Calculated properties

r2SCAN on HSE06 geometries predicts that Fe on Al's site in wurtzite AlN in P63mc (charge 0, spin 5/2, about C3v symmetry, nucleus: Al with 4 N at 1.89 to 1.90 Å, 4.97 Å from the atom with the most spin) (remark: the isotropic part lacks core polarization) has an isotropic ²⁷Al hyperfine coupling a of 0.43 MHz and an axial ²⁷Al hyperfine coupling b (A∥ = a + 2b) of 0.20 MHz.